When the complex formed by lithium incorporated on the gallium sublattice and zinc incorporated on the gallium sublattice in GaN (charge -1, spin 1, about Cs symmetry, nucleus: Ga with 4 N at 1.90 to 1.95 Å, 1.95 Å from the atom with the most spin, mean of 2 alike) is calculated with HSE06 (remark: the isotropic part lacks core polarization), the principal value of A(⁶⁹Ga) closest to zero is -49.2 MHz, the middle principal value of A(⁶⁹Ga) by magnitude is -50.6 MHz and the ⁶⁹Ga principal hyperfine coupling constant (largest in magnitude) is -51.2 MHz.